When CO adsorbed on hydroxylated monoclinic HfO2(-111), with 2.3 terminal OH and 2.3 bridging OH per nm² (coverage 0.76 per nm², intact) is calculated with RPBE-D3//r²SCAN+rVV10 (remark: not checked against measurements), the ΔE_ads (negative means binding) is -0.44 eV.
We ran optB88-vdW//rev-vdW-DF2 on HCN on the Si-terminated C49-TiSi2(021) surface (a < c < b) (remark: the same calculation in rev-vdW-DF2 missed its lab check) and found that its binding energy to the surface (negative if bound) is -1.91 eV and its E_f [CH4(g)/NH3(g)/H2(g) reference] is 1.18 eV.
We ran vdW-DF2 on ZnEt2 adsorbed on Mo(110), with half a layer of O in threefold hollows (2×1) (adsorbed as the whole molecule, 0.89 per square nanometre) (remark: not checked against measurements; at best metastable, as a reacted form is lower in r2SCAN+rVV10) and found that its ΔE_ads (negative means binding) is -0.56 eV.
When ZnEt2 adsorbed on a free monolayer of MoS2 (adsorbed as the whole molecule, 0.72 per square nanometre) is calculated with rev-vdW-DF2//r²SCAN+rVV10 (remark: not checked against measurements), the ΔE_ads (negative means binding) is -0.47 eV.
We ran optB88-vdW//rev-vdW-DF2 on adsorbed SiHCl3 on Ni(111) (remark: the same calculation in rev-vdW-DF2 missed its lab check; some starts fell apart, so it may be short-lived) and found that its binding energy to the surface (negative if bound) is -0.56 eV and its E_f [HCl(g)/SiH4(g)/H2(g) reference] is -3.05 eV.
We ran r²SCAN+rVV10 on CH4 adsorbed on amorphous SiO2 with 4.1 Si-CH3 per nm² (coverage 0.69 per nm², intact) (remark: not checked against measurements; one small patch, and a learned potential made the glass) and found that its ΔE_ads (negative means binding) is -0.20 eV.
We ran rev-vdW-DF2 on Ni(tmeda)Cl2 adsorbed on Al/Ni-terminated NiAl(110) (tmeda: tetramethylethylenediamine) (remark: this method missed its lab check) and found that its binding energy to the surface (negative if bound) is -1.61 eV and its formation energy with Ni(s), CH4(g), NH3(g), HCl(g) and H2(g) as reference species is 3.49 eV.
When adsorbed SiI4 on Si(111):H with every surface Si site bearing one H (adsorbed as the whole molecule, 0.87 per square nanometre) is calculated with HSE06-D3//r²SCAN+rVV10 (remark: not checked against measurements), the ΔE_ads (negative means binding) is -0.72 eV.
We ran RPBE-D3//r²SCAN+rVV10 on Zr(NEtMe)4 adsorbed on amorphous Al2O3 with 7.2 F per nm² (adsorbed as the whole molecule, 0.45 per square nanometre) (remark: not checked against measurements; one small patch, and a learned potential made the glass; the surface is metastable, as it has a lower form) and found that its ΔE_ads (negative means binding) is -2.20 eV.
We ran ωB97M-V//r²SCAN+rVV10 on Pt(MeCp)Me3 adsorbed on hydroxylated hexagonal La2O3(0001), with 10.0 OH per nm² (adsorbed as the whole molecule, 0.83 per square nanometre) (remark: not checked against measurements; one of several forms of this termination; the surface is metastable, as it has a lower form) and found that its ΔE_ads (negative means binding) is -0.87 eV.
When surface-bound SiCl3OCH3 on silicon-terminated TaSi2(10-12) is calculated with optB88-vdW//rev-vdW-DF2 (remark: the same calculation in rev-vdW-DF2 missed its lab check), the binding energy to the surface (negative if bound) is -0.64 eV and the formation energy against CH4(g), H2O(g), SiH4(g), HCl(g) and H2(g) is -2.99 eV.
When Al(N(CH3)2)2Cl adsorbed on Al/Sc-terminated Al3Sc(111) is calculated with r²SCAN+rVV10//rev-vdW-DF2 (remark: the same calculation in rev-vdW-DF2 missed its lab check), the binding energy to the surface (negative if bound) is -2.24 eV and the formation energy with Al(s), CH4(g), NH3(g), HCl(g) and H2(g) as reference species is 0.40 eV.
When EtOH adsorbed on fluorinated monoclinic ZrO2(-111), with 18.0 F per nm² (adsorbed as the whole molecule, 0.75 per square nanometre) is calculated with r²SCAN+rVV10 (remark: not checked against measurements; the surface is metastable, as it has a lower form; a bond of the surface opens), the ΔE_ads (negative means binding) is -1.39 eV.
When HNMe2 adsorbed on bare bixbyite In2O3(111) (adsorbed as the whole molecule, 0.56 per square nanometre) is calculated with ωB97M-V//r²SCAN+rVV10, the ΔE_ads (negative means binding) is -1.43 eV.
When SiH2Cl2 adsorbed on fluorinated rutile TiO2(110), with 5.2 terminal F and 5.2 bridging F per nm² (coverage 0.87 per nm², intact) is calculated with r²SCAN+rVV10 (remark: not checked against measurements; depends on the slab's thickness; the surface is metastable, as it has a lower form; at best metastable, as a reacted form is lower in r2SCAN+rVV10), the ΔE_ads (negative means binding) is -0.34 eV.
We ran HSE06-D3//r²SCAN+rVV10 on acetylacetone (enol) adsorbed on Si0.5Ge0.5(100), with OH on each dimer's Si and H on its Ge, on alternate sides of the row (coverage 0.82 per nm², intact) (remark: not checked against measurements; one random arrangement of the alloy; at best metastable, as a reacted form is lower in r2SCAN+rVV10) and found that its ΔE_ads (negative means binding) is -0.92 eV.
We ran rev-vdW-DF2 on Hf(OtBu)4 adsorbed on bare TiN(100) (adsorbed as the whole molecule, 0.56 per square nanometre) (remark: the same calculation in r2SCAN+rVV10 missed its lab check) and found that its ΔE_ads (negative means binding) is -2.95 eV.
We ran r²SCAN+rVV10 on Si(nPr)(OMe)3 adsorbed on 4H-SiC(0001), with one OH on each top Si atom (adsorbed as the whole molecule, 0.56 per square nanometre) (remark: not checked against measurements; an idealized termination) and found that its ΔE_ads (negative means binding) is -0.82 eV.
We ran r²SCAN+rVV10 on atomic Cl on GaN(0001) with three NH2 and one NH3 per four top Ga atoms (adsorbate surface density 0.95 × 10¹⁸ m⁻²) (remark: not checked against measurements; the slab has an unscreened polarization field) and found that its ΔE_ads (negative means binding) is -1.33 eV and its E_ads (vs. ½ Cl2) is -0.02 eV.
We ran rev-vdW-DF2 on Zn(iPr-amd)(C2H5) adsorbed on Co(0001) (iPr-amd: N,N'-diisopropylacetamidinate) (remark: this method missed its lab check) and found that its binding energy to the surface (negative if bound) is -2.22 eV and its formation energy referenced to solid Zn and gas-phase CH4, NH3 and H2 is 6.53 eV.
We ran HSE06-D3//r²SCAN+rVV10 on Hf(NMe2)4 adsorbed on a free monolayer of h-BN (adsorbed as the whole molecule, 0.74 per square nanometre) (remark: not checked against measurements) and found that its ΔE_ads (negative means binding) is -0.71 eV.
We ran rev-vdW-DF2 on SiH3CH3 adsorbed on Si-terminated TiSi(210) (axes b < c < a) (remark: this method missed its lab check) and found that its binding energy to the surface (negative if bound) is -1.17 eV and its E_f [CH4(g)/SiH4(g)/H2(g) reference] is -0.93 eV.
We ran optB88-vdW//rev-vdW-DF2 on surface-bound RuO2 on aluminum-terminated RuAl(100) (remark: the same calculation in rev-vdW-DF2 missed its lab check) and found that its binding energy to the surface (negative if bound) is -6.43 eV and its formation energy with Ru(s), H2O(g) and H2(g) as reference states is -0.67 eV.
We ran rev-vdW-DF2 on SiH2I2 adsorbed on Si-terminated ZrSi2(021) (axes c < a < b) (remark: this method missed its lab check; some starts fell apart, so it may be short-lived) and found that its binding energy to the surface (negative if bound) is -0.70 eV and its E_f [HI(g)/SiH4(g)/H2(g) reference] is -2.03 eV.